## MgO with a hydroxylated (111) face carrying bridging OH at an areal density of 13.1 nm⁻², Ga atom (bonded to 3 C, and to O of the surface) of intact adsorbed GaMe3, coverage 1.09 per nm²
r²SCAN+rVV10 results
smallest bond length d(Ga–C): 1.99 Å
Ga-C bond length (max): 2.00 Å
adsorbate–surface Ga–O bond length: 2.06 Å
vertical offset Δz from the highest non-H atom of the pre-adsorption surface: 2.3 Å

## bare In0.5Ga0.5As(110), Ga atom (in C2H6Ga; bonded to 2 C, and to As of the surface) of reacted GaMe3 (split into C2H6Ga (on As) and CH3 (on Ga)), coverage 0.69 per nm²
r²SCAN+rVV10 results
remark: the alloy is an ordered stand-in; other products may be lower
smallest bond length d(Ga–C): 1.95 Å
Ga-C bond length (max): 1.96 Å
adsorbate–surface Ga–As bond length: 2.41 Å
vertical offset Δz from the highest non-H atom of the pre-adsorption surface: 1.1 Å